Simulation summary

[DFT (PBEsol)] tetragonal In3Zr in No. 139, (1 0 0) facet, slab thickness = 8.4 Å: E_surf = 1.29 J/m2
[MACE-MPA-0 (machine-learned potential)] MnFeS3 in P21/m, (010) surface, 8.1 Å film: E_surf = 0.47 J/m2
[MACE-MPA-0 (machine-learned potential)] tetragonal La2NTe in No. 129, (0 0 1) facet, slab thickness = 9.3 Å: E_surf = 0.16 J/m2
[DFT (r2SCAN)] tetragonal FeLaCN in No. 129, (1 0 0) facet, slab thickness = 5.4 Å: electron work function = 2.83 eV
[hybrid DFT (HSE06)] Ga6AlP5As2 in Cm, neutral As vacancy (site 1 of 2), 42-atom cell, from the pure elements: formation enthalpy = 3.83 eV
[hybrid DFT (HSE06)] tetragonal Co2CaB2N in No. 139, (1 0 0) facet, slab thickness = 6.9 Å (remark: doubtful): DOS spin polarization near EF = -1.86 %
[DFT (PBEsol)] orthorhombic CrMo in No. 65, (0 1 0) facet, slab thickness = 6.4 Å (remark: doubtful): mean density of states in a window of roughly ±0.2 eV centred on EF = 1.128 states/eV per atom, DOS spin polarization near EF = -4.81 %, maximum local spin moment = 1.096 Bohr magnetons
[hybrid DFT (HSE06)] ZrTeHI, Se_Te in a sheet, substitution level 1/9 (remark: doubtful): IP = 4.74 eV